Calculations on the Va_Zn defect in sphalerite ZnSe with HSE06 hybrid DFT (remark: further charges may be stable) yield an E(2+/0) - E_VBM of 0.39 eV, an E_CBM - E(2+/0) of 2.03 eV, an E(0/−) - E_VBM of 0.64 eV, an E_CBM - E(0/−) of 1.78 eV, an E(−/2−) - E_VBM of 0.72 eV and an E_CBM - E(−/2−) of 1.69 eV.

Calculations on N on O's site in Pb(OH)I in Pnma with r²SCAN with HSE06 band edges yield an emission linewidth at room temperature for electron capture by the 0 charge state of 0.44 eV.

Calculations on the (100) surface of Mg3CdTe4 in P-4m2 (ending in MgCdTe2 over Mg2Te2, from the bulk band edges) with r²SCAN+rVV10 yield an electron affinity of 3.55 eV.

With r2SCAN meta-GGA, we obtain for a Li₂Ag₄P₆O₁₈·2H₂O(100) slab in #2 (AgO₂ termination above H, from the bulk band edges) an electron affinity of 3.10 eV.

With r²SCAN with HSE06 band edges, we obtain for the Ni_As defect in Ag₃AsS₄ in #31 (in the growth limit that most favours this defect) a formation energy in the +3 charge state with the Fermi level at the valence band maximum of 2.04 eV, a formation energy in the +2 charge state with the Fermi level at the valence band maximum of 1.88 eV, a formation energy in the +1 charge state with the Fermi level at the valence band maximum of 1.39 eV, a formation energy in the 0 charge state with the Fermi level at the valence band maximum of 1.88 eV, a formation energy in the -1 charge state with the Fermi level at the valence band maximum of 2.80 eV and a formation energy in the -2 charge state with the Fermi level at the valence band maximum of 4.17 eV.

With r²SCAN with HSE06 band edges, we obtain for the Caᵢ defect in scheelite CaWO₄ (in the growth limit that most favours this defect) (remark: further charges may be stable) a formation energy ΔEf with the Fermi level at the center of the bandgap of 2.30 eV.

Calculations on P on Si's site next to a vacancy of Si in 4H-SiC in P63mc with HSE06 hybrid DFT (remark: P_Si–v_Si(+1) can rearrange into a lower defect; P_Si–v_Si can rearrange into a lower defect; v_Si can rearrange into a lower defect) yield a binding energy of the complex for P_Si (q = +1) + Va_Si (q = 0) → (P_Si-Va_Si) (q = +1) (positive = bound) of 0.11 eV.

With r2SCAN meta-GGA, we obtain for the (10-12) surface of NiAs-type MnSb in P63/mmc (ending in Sb over 2 Mn) a Δz of surface Sb (positive away from the slab center) of 0.06 Å.

Calculations on C on O's site in scheelite-type BaMoO4 in I41/a with HSE06 hybrid DFT (remark: further charges may be stable) yield an E(0/−) - E_VBM of 4.06 eV, an E_CBM - E(0/−) of 1.52 eV, an E(−/2−) - E_VBM of 4.35 eV and an E_CBM - E(−/2−) of 1.24 eV.

Calculations on an AlOCl(010) slab in #29 (Cl termination above Al) with r²SCAN+rVV10 yield an energy per unit area to cleave the crystal of 11.5 meV/Å^2 and an isotropic surface stress f (tensile positive) of 0.0 N/m.

Calculations on a CsCd₄As₃(001) slab in #123 (a half-occupied layer of Cs termination above As) with r²SCAN+rVV10 yield a γ_surf of 0.34 J m-2.

With r2SCAN meta-GGA, we obtain for a VRuAs(311) slab in #216 (Ru termination above As and, on the other side, V termination above As) a mean E_surf of 1.90 J m-2 and a tensile surface stress averaged over both faces and all in-plane directions of 1.4 N/m.

With r²SCAN with HSE06 band edges, we obtain for F on O's site in ZnRh2O4 in Fd-3m (in the growth that favours it most) a formation energy in the +1 charge state with the Fermi level at the valence band maximum of 0.04 eV, a formation energy in the 0 charge state with the Fermi level at the valence band maximum of 2.07 eV and a formation energy in the -1 charge state with the Fermi level at the valence band maximum of 4.60 eV.

Calculations on Ba₆PtP in #12 with r²SCAN+rVV10 yield an exfoliation energy of 38.0 meV/Å^2, a layer exfoliation energy (ΔE_exf) of 283 meV atom⁻¹, a density of states D(EF) of the free-standing layer of 1.62 per eV per atom, a single-layer work function Φ of 2.43 eV and a layer thickness between outermost atomic planes of 4.11 Å.

Calculations on B vacancy in LiBO2 in I-42d with r²SCAN with HSE06 band edges yield a zero-phonon transition energy for electron capture by the q = -2 defect of 4.88 eV, a structural relaxation energy after a defect of charge -2 captures an electron of 1.63 eV, a mean phonon energy Eph for capture of an electron by the -2 charge state of 102 meV, a classical NMP barrier (e⁻ capture, initial charge state -2) of 1.62 eV, a free-to-bound emission peak (radiative electron capture, initial q = -2) of 3.25 eV and an emission linewidth at room temperature for electron capture by the -2 charge state of 0.98 eV.

Calculations on a vanadium-on-copper substitution in AgCu₂PS₄ in #31 (in the growth limit that most favours this defect) with r²SCAN with HSE06 band edges yield a formation energy in the +2 charge state with the Fermi level at the valence band maximum of 0.94 eV, a formation energy in the +1 charge state with the Fermi level at the valence band maximum of 1.36 eV, a formation energy in the 0 charge state with the Fermi level at the valence band maximum of 2.84 eV, a formation energy in the -1 charge state with the Fermi level at the valence band maximum of 4.83 eV, a formation energy in the -2 charge state with the Fermi level at the valence band maximum of 6.49 eV and a formation energy in the -3 charge state with the Fermi level at the valence band maximum of 8.80 eV.

Calculations on a rutile VO₂(100) slab (O termination above V) with r2SCAN meta-GGA yield a work function φ of 5.97 eV. When VO2 (P21/c) is measured, the work function is 4.81 eV.

With r2SCAN meta-GGA, we obtain for the (111) surface of fcc Fe in Fm-3m (ending in Fe over Fe) an isotropic surface stress f (tensile positive) of 1.6 N/m.

Calculations on the (001) surface of KP in P212121 (ending in K over P) with r²SCAN+rVV10 (remark: The ionisation energy lies outside the usual range, so it may be wrong) yield a γ_surf of 0.33 J m-2.

Calculations on the Al_Cu defect in CuHg₂AlTe₄ in #31 with r²SCAN+rVV10 with HSE06 band edges (remark: further charges may be stable) yield an E(2+/+) - E_VBM of 0.99 eV, an E_CBM - E(2+/+) of 0.02 eV, an E(+/0) - E_VBM of 1.01 eV and an E_CBM - E(+/0) of 0.01 eV.

With r²SCAN+rVV10 with HSE06 band edges, we obtain for the Sm_Ga defect in GaAl₂Sb₃ in #9 (remark: 4f levels left out) an E(0/−) - E_VBM of 1.54 eV and an E_CBM - E(0/−) of 0.05 eV.

With r²SCAN with HSE06 band edges, we obtain for the N_O defect in Ag₂InAlO₄ in #164 (2d position (1/3, 2/3, 0.09), host decomposition products as chemical reservoirs) (remark: further charges may be stable) a formation energy in the 0 charge state with the Fermi level at the valence band maximum of 5.24 eV and a formation energy in the -1 charge state with the Fermi level at the valence band maximum of 6.04 eV.

With r2SCAN meta-GGA, we obtain for the (130) surface of pinchite (Hg₅O₄Cl₂) (Cl termination above HgO₂, from the bulk band edges) an electron affinity of 5.96 eV.

Calculations on InSb₂Te₄ in #166 with r²SCAN+rVV10 yield a first-neighbor distance r(Sb–Te) of 3.01 Å and a first-neighbor distance r(In–Te) of 3.07 Å.

Calculations on the La_Ca defect in ordered CaSe₀.₂S₀.₈ in #12 (2a site (0, 0, 0), most favorable growth conditions for the defect) with r²SCAN with HSE06 band edges yield a formation energy in the +1 charge state with the Fermi level at the valence band maximum of -2.37 eV and a formation energy in the 0 charge state with the Fermi level at the valence band maximum of 0.82 eV.

With r²SCAN with HSE06 band edges, we obtain for Mg on Sn's site in Ag2MgSnS4 in I-4 (remark: further charges may be stable) an E(−/2−) - E_VBM of 1.18 eV and an E_CBM - E(−/2−) of 0.74 eV.

With HSE06 hybrid DFT, we obtain for the (In_Hf–In_Hf) defect complex in baddeleyite-type HfO₂ a magnetic moment (q = 0) of 0 Bohr magnetons and a magnetic moment (q = -2) of 0 Bohr magnetons.

Calculations on a CaV₂O₄(130) slab in #20 (CaO termination above 2 O) with r²SCAN+U yield a γ_surf of 1.11 J m-2.

With HSE06 hybrid DFT, we obtain for the (110) surface of ZnGeAsP in Cc (ending in half a plane of As over Zn, As and Ge, from the bulk band edges) an IP of 4.73 eV.

With r2SCAN meta-GGA, we obtain for the (010) surface of Bi2Si2O7 in C2/m (ending in Bi over 2 O) a Δz of surface Bi (positive away from the slab center) of -0.20 Å.

Calculations on the (100) surface of K2MoO3S in C2/m (ending in K over O, from the bulk band edges) with HSE06 hybrid DFT yield an IP of 4.63 eV.

Calculations on a Mg₈Ir₂Au(201) slab in #12 (Mg termination above Mg and Mg) with r2SCAN meta-GGA yield a γ_surf of 0.87 J m-2.